DFT results

r2SCAN+rVV10 run on Y8Si3Te4Se (R-3m) finished: number of electrons in occupied 4d states per Y atom = 2.0, barycentre of the filled part of the Y 4d band referenced to the Fermi energy = -3.01 eV, number of electrons in occupied 3p states per Si atom = 3.3, barycentre of the filled part of the Si 3p band referenced to the Fermi energy = -1.87 eV, number of electrons in occupied 5s states per Te atom = 1.6, barycentre of the filled part of the Te 5s band referenced to the Fermi energy = -12.27 eV
r2SCAN run on Ho4BaSi5O17 (P2_1/m, #11) finished: number of electrons in occupied 5p states per Ba atom = 5.9, occupied Ba 5p band center relative to the valence band maximum = -10.31 eV, number of electrons in occupied 5d states per Ho atom = 1.2, occupied Ho 5d band center relative to the valence band maximum = -2.79 eV, number of electrons in occupied 3p states per Si atom = 0.9, occupied Si 3p band center relative to the valence band maximum = -3.91 eV
r2SCAN+rVV10 run on Al2GaRbBr8 (R-3, #148) finished: number of electrons in occupied 4p states per Rb atom = 6.0, occupied Rb 4p band center relative to the valence band maximum = -9.82 eV, number of electrons in occupied 4s states per Ga atom = 2.0, occupied Ga 4s band center relative to the valence band maximum = -2.59 eV, number of electrons in occupied 4p states per Ga atom = 0.8, number of electrons in occupied 3p states per Al atom = 1.6
r2SCAN+rVV10 run on C24H16Br4Cu2FeN8 (P-1, #2) finished: number of electrons in occupied 2p states per N atom = 3.4, occupied N 2p band center relative to the valence band maximum = -5.21 eV, number of electrons in occupied 1s states per H atom = 0.6, occupied H 1s band center relative to the valence band maximum = -7.02 eV, number of electrons in occupied 4p states per Br atom = 4.9, occupied Br 4p band center relative to the valence band maximum = -3.92 eV
r2SCAN+rVV10 run on C18H15AgN4O4 (P-1, #2) finished: number of electrons in occupied 4d states per Ag atom = 9.8, occupied Ag 4d band center relative to the valence band maximum = -1.85 eV, number of electrons in occupied 2p states per C atom = 2.7, occupied C 2p band center relative to the valence band maximum = -5.52 eV, number of electrons in occupied 2p states per O atom = 4.7, occupied O 2p band center relative to the valence band maximum = -3.87 eV
r2SCAN run on Fe5Hf2B4 (Fmmm, #69) finished: number of electrons in occupied 5d states per Hf atom = 3.0, barycentre of the filled part of the Hf 5d band referenced to the Fermi energy = -3.12 eV, number of electrons in occupied 3d states per Fe atom = 6.8, barycentre of the filled part of the Fe 3d band referenced to the Fermi energy = -2.68 eV, number of electrons in occupied 2p states per B atom = 2.7, barycentre of the filled part of the B 2p band referenced to the Fermi energy = -4.03 eV
r2SCAN+rVV10 run on C16H10BrF3N2O (P-1, #2) finished: number of electrons in occupied 2p states per C atom = 2.6, occupied C 2p band center relative to the valence band maximum = -4.92 eV, number of electrons in occupied 1s states per H atom = 0.7, occupied H 1s band center relative to the valence band maximum = -5.18 eV, number of electrons in occupied 2p states per O atom = 4.6, occupied O 2p band center relative to the valence band maximum = -2.86 eV
r2SCAN run on CuTiLa2As2O2 (P-4m2, #115) finished: number of electrons in occupied 2p states per O atom = 4.7, barycentre of the filled part of the O 2p band referenced to the Fermi energy = -4.63 eV
r2SCAN run on Mo3Zn2Ag2O12 (P1, #1) finished: number of electrons in occupied 2p states per O atom = 4.9, occupied O 2p band center relative to the valence band maximum = -3.55 eV
r2SCAN+rVV10 run on EuAgSb (P63/mmc) finished: number of electrons in occupied 5d states per Eu atom = 1.6, number of electrons in occupied 4f states per Eu atom = 6.9, barycentre of the filled part of the Eu 4f band referenced to the Fermi energy = -0.33 eV, number of electrons in occupied 4d states per Ag atom = 9.8, barycentre of the filled part of the Ag 4d band referenced to the Fermi energy = -5.52 eV, number of electrons in occupied 5s states per Sb atom = 1.5
r2SCAN run on BaCm2Si3O10 (P21/m) finished: number of electrons in occupied 5p states per Ba atom = 5.9, occupied Ba 5p band center relative to the valence band maximum = -11.35 eV, Cm 6d orbital occupancy per atom = 1.1, mean energy of filled Cm 6d states referenced to the top of the valence band = -3.64 eV, Cm 5f orbital occupancy per atom = 7.1, mean energy of filled Cm 5f states referenced to the top of the valence band = -0.70 eV
r2SCAN run on HoRhGe (Pnma) finished: number of electrons in occupied 4p states per Ge atom = 2.9, barycentre of the filled part of the Ge 4p band referenced to the Fermi energy = -3.21 eV
r2SCAN run on Ga4Ir2CoCa (R-3m, #166) finished: number of electrons in occupied 3d states per Co atom = 7.9, barycentre of the filled part of the Co 3d band referenced to the Fermi energy = -2.11 eV, number of electrons in occupied 5d states per Ir atom = 8.1, barycentre of the filled part of the Ir 5d band referenced to the Fermi energy = -2.97 eV, number of electrons in occupied 4s states per Ga atom = 1.2, barycentre of the filled part of the Ga 4s band referenced to the Fermi energy = -7.17 eV
r2SCAN run on Pt3Si (I4/mcm, #140) finished: number of electrons in occupied 5d states per Pt atom = 9.0, barycentre of the filled part of the Pt 5d band referenced to the Fermi energy = -3.91 eV, number of electrons in occupied 3p states per Si atom = 2.6, barycentre of the filled part of the Si 3p band referenced to the Fermi energy = -5.86 eV
r2SCAN run on Co2YGe4 (Pnma, #62) finished: number of electrons in occupied 4d states per Y atom = 2.4, barycentre of the filled part of the Y 4d band referenced to the Fermi energy = -3.52 eV, number of electrons in occupied 3d states per Co atom = 8.0, barycentre of the filled part of the Co 3d band referenced to the Fermi energy = -1.83 eV, number of electrons in occupied 4s states per Ge atom = 1.4, barycentre of the filled part of the Ge 4s band referenced to the Fermi energy = -8.95 eV
r2SCAN run on Ag7MgBa2 (P-4m2, #115) finished: number of electrons in occupied 5p states per Ba atom = 6.0, barycentre of the filled part of the Ba 5p band referenced to the Fermi energy = -14.04 eV, number of electrons in occupied 4d states per Ag atom = 9.9, barycentre of the filled part of the Ag 4d band referenced to the Fermi energy = -4.87 eV
r2SCAN run on AlGa12Zn3 (P-1, #2) finished: number of electrons in occupied 3d states per Zn atom = 9.9, barycentre of the filled part of the Zn 3d band referenced to the Fermi energy = -7.76 eV, number of electrons in occupied 4s states per Ga atom = 1.2, barycentre of the filled part of the Ga 4s band referenced to the Fermi energy = -5.86 eV, number of electrons in occupied 4p states per Ga atom = 2.1, barycentre of the filled part of the Ga 4p band referenced to the Fermi energy = -4.14 eV
r2SCAN+rVV10 run on Ag3Ca2Cl8 (C2/m, #12) finished: number of electrons in occupied 4d states per Ag atom = 9.8, occupied Ag 4d band center relative to the valence band maximum = -2.15 eV, number of electrons in occupied 3p states per Cl atom = 5.6, occupied Cl 3p band center relative to the valence band maximum = -2.45 eV
r2SCAN run on GaAu5Sb (P4/mmm, #123) finished: number of electrons in occupied 5d states per Au atom = 9.7, barycentre of the filled part of the Au 5d band referenced to the Fermi energy = -4.67 eV, number of electrons in occupied 4s states per Ga atom = 1.5, barycentre of the filled part of the Ga 4s band referenced to the Fermi energy = -6.29 eV, number of electrons in occupied 4p states per Ga atom = 2.4, barycentre of the filled part of the Ga 4p band referenced to the Fermi energy = -4.34 eV
r2SCAN run on InCu5Ca (R-3m, #166) finished: number of electrons in occupied 3d states per Cu atom = 9.8, barycentre of the filled part of the Cu 3d band referenced to the Fermi energy = -3.10 eV, number of electrons in occupied 5s states per In atom = 1.5, barycentre of the filled part of the In 5s band referenced to the Fermi energy = -5.90 eV, number of electrons in occupied 5p states per In atom = 2.9, barycentre of the filled part of the In 5p band referenced to the Fermi energy = -2.88 eV
r2SCAN run on Rh14NiCo (Amm2, #38) finished: number of electrons in occupied 3d states per Co atom = 7.6, barycentre of the filled part of the Co 3d band referenced to the Fermi energy = -2.92 eV, number of electrons in occupied 3d states per Ni atom = 8.7, barycentre of the filled part of the Ni 3d band referenced to the Fermi energy = -2.17 eV, number of electrons in occupied 4d states per Rh atom = 8.2, barycentre of the filled part of the Rh 4d band referenced to the Fermi energy = -3.11 eV
r2SCAN+rVV10 run on C13H13ClN2O2 (P2_1, #4) finished: number of electrons in occupied 2p states per C atom = 2.7, occupied C 2p band center relative to the valence band maximum = -5.04 eV, number of electrons in occupied 1s states per H atom = 0.6, occupied H 1s band center relative to the valence band maximum = -6.12 eV, number of electrons in occupied 2p states per O atom = 4.7, occupied O 2p band center relative to the valence band maximum = -2.83 eV
r2SCAN run on RuCeH4 (Cmcm, #63) finished: number of electrons in occupied 5d states per Ce atom = 1.8, barycentre of the filled part of the Ce 5d band referenced to the Fermi energy = -4.69 eV, number of electrons in occupied 4f states per Ce atom = 1.2, barycentre of the filled part of the Ce 4f band referenced to the Fermi energy = -0.66 eV, number of electrons in occupied 4d states per Ru atom = 7.5, barycentre of the filled part of the Ru 4d band referenced to the Fermi energy = -3.03 eV
r2SCAN run on Y6Si2Bi (Immm) finished: number of electrons in occupied 6p states per Bi atom = 3.7, barycentre of the filled part of the Bi 6p band referenced to the Fermi energy = -3.20 eV